According to r²SCAN+rVV10, Os on Mo's site in free-standing monolayer 2H-MoS2 (remark: such values missed their lab check) has a transition level ε(-/0) measured from the VBM of 1.96 eV, a transition level ε(-/0) measured down from the CBM of -0.19 eV and a (0/-1) charge transition level relative to the vacuum level of -4.20 eV.
At the HSE06 level, Na_W point defect in suspended monolayer 2H-WSe₂ (remark: such values missed their lab check) shows a transition level ε(2-/-) measured from the VBM of 1.96 eV, a transition level ε(2-/-) measured down from the CBM of 0.12 eV and a (-1/-2) charge transition level relative to the vacuum level of -3.52 eV.
At the r²SCAN with HSE06 band edges level, nickel at the strontium position in cubic strontium titanate (space group Pm3̄m) (remark: less sure for a partly filled d or f shell; the host's gap is unsure; this method missed its lab check) shows a transition level ε(+/2+) measured from the VBM of 0.65 eV, a transition level ε(+/2+) measured down from the CBM of 2.68 eV, a transition level ε(0/+) measured from the VBM of 1.60 eV, a transition level ε(0/+) measured down from the CBM of 1.73 eV, a transition level ε(-/0) measured from the VBM of 2.82 eV and a transition level ε(-/0) measured down from the CBM of 0.51 eV.
According to HSE06, phosphorus at the boron position in c-boron nitride (remark: a charge may not be stable; the host's gap may be too narrow) has a transition level ε(+/2+) measured from the VBM of 4.28 eV, a transition level ε(+/2+) measured down from the CBM of 1.51 eV, a transition level ε(0/+) measured from the VBM of 4.37 eV and a transition level ε(0/+) measured down from the CBM of 1.42 eV.